crystal  system  functional  remark  result
bare Pt(111) surface  reaction C2H3O2* → CH3* + CO2 at a full inhibitor layer of acetic acid (bound by AcOH → C2H3O2* + ½ H2; 7.2 per nm²), 1.67 nm² cell  transition-state theory on optB88-vdW//r2SCAN+rVV10  r2SCAN+rVV10 missed its lab check on layers' densities and losses  −kB d ln k_des/d(1/T) of the gaseous product at 250 °C 0.20 eV; common logarithm of k_des in s⁻¹ for the volatile product at 250 °C 12.2
amorphous Al2O3 with 7.2 OH per nm², carrying the product of Ru(chd)(CO)3 → Ru(chd)(CO)2* + CO  reaction Ru(chd)(CO)2* + H2 → Ru(chd)(CO)2(H2) (which leaves the surface), 1.11 nm² cell, gas at 10 Pa  transition-state theory on optB88-vdW//r2SCAN+rVV10  not checked against measurements; one patch of a glass that a learned potential made; the slab has a lower form  −kB d ln k_des/d(1/T) of the gaseous product at 250 °C 0.84 eV; common logarithm of k_des in s⁻¹ for the volatile product at 250 °C 9.3
amorphous HfO₂ film surface with an areal OH density of 6.7/nm²  reaction [C7H8N]* + HfCl4 → Cl* + [C7H8N]HfCl3 at a full inhibitor layer of p-toluidine (bound by toluidine + OH* → C7H8N* + H2O; 4.2 per nm²), 1.19 nm² cell, gas at 10 Pa  transition-state theory on ωB97M-V//r2SCAN+rVV10  not checked against measurements; one patch of a glass that a learned potential made; with estimated vibrations  −kB d ln k_des/d(1/T) of the gaseous product at 250 °C 0.95 eV; common logarithm of k_des in s⁻¹ for the volatile product at 250 °C 10.9
bare Co(0001) surface  reaction C4H10O3P* + H2O → BuPO3H2 + OH* at a full inhibitor layer of butylphosphonic acid (bound by BuPO3H2 → PC4H10O3* + ½ H2; 5.4 per nm²), 1.47 nm² cell, gas at 10 Pa  transition-state theory on optB88-vdW//r2SCAN+rVV10  r2SCAN+rVV10 missed its lab check on layers' densities and losses; a structure isn't fully relaxed  −kB d ln k_des/d(1/T) of the gaseous product at 250 °C 1.16 eV; common logarithm of k_des in s⁻¹ for the volatile product at 250 °C 10.9
amorphous WO3 with 4.1 OH per nm² (a model of tungsten's native oxide), carrying the product of O-H* + Ru(EtCp)(dmpd) → O-Ru(EtCp)* + Hdmpd  reaction Ru(EtCp)* + H2 → RuH* + EtCpH, 1.46 nm² cell, gas at 10 Pa  transition-state theory on rev-vdW-DF2//r2SCAN+rVV10  not checked against measurements; a structure isn't fully relaxed; one patch of a glass that a learned potential made; the precursor's own reaction is doubtful; with estimated vibrations  −kB d ln k_des/d(1/T) of the gaseous product at 250 °C 3.38 eV; common logarithm of k_des in s⁻¹ for the volatile product at 250 °C -13.6
amorphous Ta₂O₅ film surface with an areal OH density of 4.7/nm²  reaction C2H5O* + H2 → EtOH + H* at a full inhibitor layer of ethanol (bound by EtOH + OH* → C2H5O* + H2O; 4.7 per nm²), 1.27 nm² cell, gas at 10 Pa  transition-state theory on optB88-vdW//r2SCAN+rVV10  r2SCAN+rVV10 missed its lab check on layers' densities and losses; one patch of a glass that a learned potential made; the slab has a lower form; with estimated vibrations  −kB d ln k_des/d(1/T) of the gaseous product at 250 °C 0.77 eV; common logarithm of k_des in s⁻¹ for the volatile product at 250 °C 10.5
methylated amorphous SiO₂ as a model for SiOCH, with 2.8 Si–CH₃ nm⁻² and 1.4 OH nm⁻²  reaction O-H* + Co(iPr-amd)2 → O-Co(iPr-amd)* + HiPr-amd (Co(iPr-amd)2 = bis(N,N'-diisopropylacetamidinato)cobalt), 1.45 nm² cell, gas at 10 Pa  transition-state theory on HSE06-D3(BJ)//r2SCAN+rVV10  not checked against measurements; one patch of a glass that a learned potential made; the slab may have a lower form  −kB d ln k_des/d(1/T) of the gaseous product at 250 °C 1.14 eV; common logarithm of k_des in s⁻¹ for the volatile product at 250 °C 8.5
wurtzite-type CoO(0001) surface with a bridging OH coverage of 5.7 nm⁻² (model of the native oxide of Co)  reaction Ru(tmm)(CO)3 → C7H5O3Ru* + H* (by C-H scission, and then H2O leaves to the gas; Ru(tmm)(CO)3 = tricarbonyl(trimethylenemethane)ruthenium) at a full inhibitor layer of aniline (bound by aniline + OH* → C6H6N* + H2O; 3.6 per nm²), less one molecule per cell,, 1.40 nm² cell, gas at 10 Pa  transition-state theory on r2SCAN+rVV10  not checked against measurements; other bonds change too; with estimated vibrations  −kB d ln k_des/d(1/T) of the gaseous product at 250 °C 0.61 eV; log10 A (s⁻¹) for desorption of the gaseous product at 250 °C 16.8; common logarithm of k_des in s⁻¹ for the volatile product at 250 °C 10.9
clean C54-TiSi₂(001) surface  reaction C6H6N* + H2O → aniline + OH* at a full inhibitor layer of aniline (bound by aniline → C6H6N* + H*; 4.5 per nm²), 1.57 nm² cell, gas at 10 Pa  transition-state theory on rev-vdW-DF2//r2SCAN+rVV10  r2SCAN+rVV10 missed its lab check on layers' densities and losses; the slab has a lower form  −kB d ln k_des/d(1/T) of the gaseous product at 250 °C 1.37 eV; common logarithm of k_des in s⁻¹ for the volatile product at 250 °C 5.1
Si(110), with one H on each top Si atom  reaction Si-H* + MoCl5 → Si-MoCl4* + HCl, 1.25 nm² cell, gas at 10 Pa  transition-state theory on HSE06-D3(BJ)//r2SCAN+rVV10  not checked against measurements  −kB d ln k_des/d(1/T) of the gaseous product at 250 °C 0.12 eV; common logarithm of k_des in s⁻¹ for the volatile product at 250 °C 12.6
bare (100) face of TiN  reaction [C6H5O3P]H* + Ru(EtCp)2 → [C6H5O3P]Ru(EtCp)* + EtCpH (Ru(EtCp)2 = bis(ethylcyclopentadienyl)ruthenium) at a full inhibitor layer of phenylphosphonic acid (bound by PhPO3H2 → PC6H6O3* + ½ H2; 4.5 per nm²), less one molecule per cell,, 1.78 nm² cell, gas at 10 Pa  transition-state theory on r2SCAN+rVV10  not checked against measurements; with estimated vibrations  −kB d ln k_des/d(1/T) of the gaseous product at 250 °C 0.64 eV; log10 A (s⁻¹) for desorption of the gaseous product at 250 °C 18.1; common logarithm of k_des in s⁻¹ for the volatile product at 250 °C 11.9
bare Cu(111)  reaction [C6H6N]* + Ir(MeCp)(chd) → MeCp* + [C6H6N]Ir(chd) (Ir(MeCp)(chd) = (1,3-cyclohexadiene)(methylcyclopentadienyl)iridium) at a full inhibitor layer of aniline (bound by aniline → C6H6N* + ½ H2; 5.4 per nm²), less one molecule per cell,, 1.48 nm² cell, gas at 10 Pa  transition-state theory on r2SCAN+rVV10  not checked against measurements; with estimated vibrations  −kB d ln k_des/d(1/T) of the gaseous product at 250 °C 1.32 eV; log10 A (s⁻¹) for desorption of the gaseous product at 250 °C 16.9; common logarithm of k_des in s⁻¹ for the volatile product at 250 °C 4.2